{"formula": "SrBeAsH", "sg": "P3m1, no. 156", "xc": "SevenNet-0 (machine-learned potential)", "elastic stiffness constant C44 [GPa]": 30.99, "ν (Hill average)": 0.301, "longitudinal sound speed in the polycrystalline material [km/s]": 4.999, "polycrystalline shear wave velocity [km/s]": 2.666, "elastic-constant Debye temperature TD [K]": 347.0}
{"formula": "Hf2RuAl3", "sg": "P63/mmc, no. 194", "xc": "SevenNet-0 (machine-learned potential)", "elastic stiffness constant C44 [GPa]": 34.46, "ν (Hill average)": 0.382, "longitudinal sound speed in the polycrystalline material [km/s]": 4.857, "polycrystalline shear wave velocity [km/s]": 2.124, "elastic-constant Debye temperature TD [K]": 278.7}
{"formula": "Rb3Ag3As2", "sg": "R-3m", "xc": "PET-MAD-S 1.6+D3(BJ) (machine-learned potential)", "elastic stiffness constant C44 [GPa]": 11.26, "ω_max(Γ) of the simulation cell [cm-1]": 235.7, "ν (Hill average)": 0.331, "longitudinal sound speed in the polycrystalline material [km/s]": 2.734, "polycrystalline shear wave velocity [km/s]": 1.374, "elastic-constant Debye temperature TD [K]": 149.2}
{"formula": "CaMg4Sn3", "sg": "P4/mmm", "xc": "PET-MAD-S 1.6 (machine-learned potential)", "elastic stiffness constant C44 [GPa]": 8.46, "ν (Hill average)": 0.324}